Simulation summary

When PrNi4Cd intermetallic (F-43m) is calculated with r2SCAN, the ε_1 at 633 nm is -9.5 and the imaginary part of the dielectric function at 633 nm is 22.
We ran r2SCAN on CaLa3Ru intermetallic (Pmmm) and found that its ε_1 at 633 nm is -1.9 and its imaginary part of the dielectric function at 633 nm is 16.
We ran r2SCAN on LaNiRh intermetallic (P-6m2) and found that its ε_1 at 633 nm is 2.8 and its imaginary part of the dielectric function at 633 nm is 28.
We ran r2SCAN on palladium thallium hydride (Pd3TlH) (Pm-3m) and found that its ε_1 at 633 nm is -19 and its imaginary part of the dielectric function at 633 nm is 40.
We ran r2SCAN on potassium strontium fluoride (KSrF4) (I4_1/amd) and found that its ε_1 at 633 nm is 0.63 and its imaginary part of the dielectric function at 633 nm is 0.19.
We ran r2SCAN on SrZnGe (P-6m2) and found that its ε_1 at 633 nm is 7.1 and its imaginary part of the dielectric function at 633 nm is 22.
When NiZn5 intermetallic (Amm2) is calculated with r2SCAN, the ε_1 at 633 nm is 1.4 and the imaginary part of the dielectric function at 633 nm is 24.
We ran r2SCAN on calcium aluminum silicide (Ca2AlSi3) (Imm2) and found that its ε_1 at 633 nm is -0.19 and its imaginary part of the dielectric function at 633 nm is 11.
When BaAgAu4Sn2 intermetallic (R-3m) is calculated with r2SCAN, the ε_1 at 633 nm is -7.3 and the imaginary part of the dielectric function at 633 nm is 18.
When Sr2Pd5Zn5 intermetallic (Pmmm) is calculated with r2SCAN, the ε_1 at 633 nm is -10 and the imaginary part of the dielectric function at 633 nm is 12.
We ran r2SCAN on TbPdZn intermetallic (P-62m) and found that its ε_1 at 633 nm is -6.6 and its imaginary part of the dielectric function at 633 nm is 13.
When Pt3Cu3Ga2 (Pmmm) is calculated with r2SCAN, the ε_1 at 633 nm is -6.9 and the imaginary part of the dielectric function at 633 nm is 21.
When Rh4SiB (C2/c) is calculated with r2SCAN, the ε_1 at 633 nm is -8.0 and the imaginary part of the dielectric function at 633 nm is 19.
When strontium aluminum germanide (SrAl3Ge) (I4mm) is calculated with r2SCAN, the ε_1 at 633 nm is 6.6 and the imaginary part of the dielectric function at 633 nm is 27.
We ran r2SCAN on CoSi (P21/c) and found that its ε_1 at 633 nm is 12 and its imaginary part of the dielectric function at 633 nm is 20.
When CaYRu2Si2 (P4mm) is calculated with r2SCAN, the ε_1 at 633 nm is 4.7 and the imaginary part of the dielectric function at 633 nm is 17.
We ran r2SCAN on hafnium aluminum tin carbide (Hf4AlSnC2) (P-6m2) and found that its ε_1 at 633 nm is 0.37 and its imaginary part of the dielectric function at 633 nm is 16.
We ran r2SCAN on yttrium copper gallium silicide (Y2Cu4Ga3Si) (P-4m2) and found that its ε_1 at 633 nm is -6.8 and its imaginary part of the dielectric function at 633 nm is 15.
When Pd12Ga3Sn intermetallic (P4/mmm) is calculated with r2SCAN, the ε_1 at 633 nm is -7.7 and the imaginary part of the dielectric function at 633 nm is 35.
We ran r2SCAN on CaLaPd2Pt6B2 (P6/mmm) and found that its ε_1 at 633 nm is -3.6 and its imaginary part of the dielectric function at 633 nm is 21.
When Mg5HfPt6 (Cmmm) is calculated with r2SCAN, the ε_1 at 633 nm is -10 and the imaginary part of the dielectric function at 633 nm is 18.
We ran r2SCAN on scandium rhodium platinum boride (ScRh2PtB) (P4/mmm) and found that its ε_1 at 633 nm is 11 and its imaginary part of the dielectric function at 633 nm is 27.
We ran r2SCAN on titanium iron silicide (Ti2Fe3Si) (P6_3/mmc) and found that its ε_1 at 633 nm is 1.6 and its imaginary part of the dielectric function at 633 nm is 28.
We ran r2SCAN+U on yttrium nickel gold oxide (YNi4Au3O12) (Im-3) and found that its ε_1 at 633 nm is 3.4 and its imaginary part of the dielectric function at 633 nm is 2.6.
We ran r2SCAN on niobium molybdenum gallium carbide (NbMo3Ga2C2) (P3m1) and found that its ε_1 at 633 nm is 1.6 and its imaginary part of the dielectric function at 633 nm is 15.
When Y6Rh5Ga intermetallic (Immm) is calculated with r2SCAN, the ε_1 at 633 nm is -4.8 and the imaginary part of the dielectric function at 633 nm is 8.5.
When thulium nickel arsenide (TmNi4As2) (P4_2/mnm) is calculated with r2SCAN, the ε_1 at 633 nm is -2.2 and the imaginary part of the dielectric function at 633 nm is 15.
When Pd12Au3Sn intermetallic (P4/mmm) is calculated with r2SCAN, the ε_1 at 633 nm is -10 and the imaginary part of the dielectric function at 633 nm is 17.
We ran r2SCAN on MgZn4Al2 intermetallic (I4/mmm) and found that its ε_1 at 633 nm is -42 and its imaginary part of the dielectric function at 633 nm is 36.
When AuSn2 (Pnnm) is calculated with r2SCAN, the ε_1 at 633 nm is -13 and the imaginary part of the dielectric function at 633 nm is 39.
We ran r2SCAN on Ni5AuZn6 intermetallic (Cmmm) and found that its ε_1 at 633 nm is -6.9 and its imaginary part of the dielectric function at 633 nm is 14.
When ordered Ba0.5Ca0.5Ag2 (P6/mmm) is calculated with r2SCAN, the ε_1 at 633 nm is -9.8 and the imaginary part of the dielectric function at 633 nm is 12.